First-principles data

FeCo6In3 in P21/m, (100) surface; r²SCAN; surface energy γ: 1.1 J/m²
Ti4GeSi7 in P-1, (010) surface; r²SCAN+rVV10; surface energy γ: 1.8 J/m²
ZrFeSi in No. 62, (102) face; r²SCAN; surface energy γ: 2.4 J/m²
Ti₂TcSi₆ in No. 21, (100) face; r²SCAN; surface energy γ: 1.9 J/m²
Sr₅Bi₂O₂ in No. 46, (310) face; r²SCAN; surface energy γ: 0.7 J/m²
ZnIn2GeN4 in Pc, (230) surface; r²SCAN (remark: may be polar); surface energy γ: 1.6 J/m²
YFe6Ga6 in Immm, (010) surface; r²SCAN; surface energy γ: 1.6 J/m²
YFe₄Si₂ in No. 58, (130) face; r²SCAN; surface energy γ: 1.9 J/m²
Ca₂Al₃Si in No. 166, (101̄7) face; r²SCAN; surface energy γ: 0.9 J/m²
Ta₅N₆ in No. 193, (213̄0) face; r²SCAN; surface energy γ: 2.4 J/m²
SrCdAl3 in I-4m2, (112) surface; r²SCAN; surface energy γ: 0.9 J/m²
PtICl in No. 166, (404̄1) face; r²SCAN+rVV10; surface energy γ: 0.2 J/m²
Ti₃GaAl₂ in No. 164, (101̄0) face; r²SCAN; surface energy γ: 1.5 J/m²
GdMg2Rh in Cmcm, (041) surface; r²SCAN; surface energy γ: 1.0 J/m²
Fe₂Co in No. 139, (101) face; r²SCAN; surface energy γ: 2.9 J/m²
Hf₂NbMn₈Al in No. 156, (011̄1) face; r²SCAN; surface energy γ: 2.1 J/m²
FeCo₄Ni₇ in No. 2, (12̄1) face; r²SCAN; surface energy γ: 2.2 J/m²
CeThCN in P4/mmm, (001) surface; r²SCAN; surface energy γ: 0.9 J/m²
TbBiSe₃ in No. 160, (0001) face; r²SCAN+D4; surface energy γ: 0.2 J/m²
Cs₄KBi₄ in No. 12, (401) face; r²SCAN+rVV10; surface energy γ: 0.2 J/m²
Ce₅Ge₃C in No. 193, (112̄1) face; r²SCAN; surface energy γ: 1.0 J/m²
Rb2SbBr5 in I4mm, (213) surface; r²SCAN+rVV10; surface energy γ: 0.2 J/m²
V₂₀Si₄C₇As in No. 35, (110) face; r²SCAN; surface energy γ: 2.5 J/m²
CeZrIn₆ in No. 123, (100) face; GGA-PBEsol; surface energy γ: 1.0 J/m²